{"formula": "CdZnSeS", "sg": "P3m1", "case": "(10-12)-oriented surface, terminated by a half layer of S, with Cd beneath and, on the other side, terminated by a half layer of S, with Zn beneath", "xc": "r2SCAN", "mean surface energy [J/m²]": 0.71, "filled surface states above valence top [eV]": 0.83, "mean tensile surface stress averaged over directions [N/m]": 0.2}
{"formula": "Zr5In2C3", "sg": "R-3m", "case": "(0001)-oriented surface, Zr-terminated, with C beneath and, on the other side, In-terminated, with Zr and C beneath", "xc": "r2SCAN", "mean surface energy [J/m²]": 1.75, "mean tensile surface stress averaged over directions [N/m]": 2.3}
{"formula": "C22H34Co2N2O20", "sg": "P-1", "case": "(10-1) surface, ending in H over CO and O and, on the other side, ending in CoO2 over H", "xc": "r²SCAN+rVV10", "mean surface energy [J/m²]": 0.54, "empty surface states below conduction bottom [eV]": 0.74, "mean tensile surface stress averaged over directions [N/m]": 0.1}
{"formula": "VCoGe", "sg": "Pnma", "case": "(001)-oriented surface, Co-terminated, with Co beneath and, on the other side, Ge-terminated, with V beneath", "xc": "r2SCAN", "mean surface energy [J/m²]": 2.26, "mean tensile surface stress averaged over directions [N/m]": 1.3}
{"formula": "TbRh2Si2", "sg": "I4/mmm", "case": "(101)-oriented surface, Rh-terminated, with Si beneath and, on the other side, Tb-terminated, with Rh beneath", "xc": "r2SCAN", "mean surface energy [J/m²]": 2.09, "mean tensile surface stress averaged over directions [N/m]": 1.0}
{"formula": "tantalum digermanide (TaGe2)", "sg": "P6_222", "case": "(10-10)-oriented surface, Ta-terminated, with 2 Ge beneath and, on the other side, terminated by 2 Ge, with Ge beneath", "xc": "r2SCAN", "mean surface energy [J/m²]": 1.66, "mean tensile surface stress averaged over directions [N/m]": 1.7}
{"formula": "Pd5SnAs", "sg": "P4/mmm", "case": "(100)-oriented surface, Pd3As-terminated, with Pd2Sn beneath and, on the other side, Pd2Sn-terminated, with Pd3As beneath", "xc": "r2SCAN", "mean surface energy [J/m²]": 1.20, "mean tensile surface stress averaged over directions [N/m]": 1.1}
{"formula": "LuYO3", "sg": "C2", "case": "(110)-oriented surface, O-terminated, with YO and Y2O beneath and, on the other side, YO3-terminated, with Lu3O3 beneath", "xc": "r2SCAN", "mean surface energy [J/m²]": 1.41, "filled surface states above valence top [eV]": 0.33, "empty surface states below conduction bottom [eV]": 0.68, "mean tensile surface stress averaged over directions [N/m]": 0.4}
{"formula": "Heusler Pd2MnGe", "sg": "Fm-3m", "case": "(111) surface, ending in Pd over Ge and, on the other side, ending in Mn over Pd", "xc": "r2SCAN", "mean surface energy [J/m²]": 1.26, "mean tensile surface stress averaged over directions [N/m]": 2.4}
{"formula": "AgCuHgSnTe4", "sg": "I-4", "case": "(101)-oriented surface, Ag-terminated, with Te and Hg beneath and, on the other side, Te-terminated, with Sn beneath", "xc": "r²SCAN+rVV10", "mean surface energy [J/m²]": 0.51, "mean tensile surface stress averaged over directions [N/m]": 0.2}
{"formula": "Sc3Si5", "sg": "Fdd2", "case": "(101)-oriented surface, Si-terminated, with 2 Si beneath and, on the other side, terminated by 2 Si, with Sc beneath", "xc": "r2SCAN", "mean surface energy [J/m²]": 1.15, "mean tensile surface stress averaged over directions [N/m]": 1.3}
{"formula": "Sc3Rh4Zn", "sg": "R-3m", "case": "(0001)-oriented surface, Zn-terminated, with Rh beneath and, on the other side, Rh-terminated, with Sc beneath", "xc": "r2SCAN", "mean surface energy [J/m²]": 2.05, "mean tensile surface stress averaged over directions [N/m]": 0.9}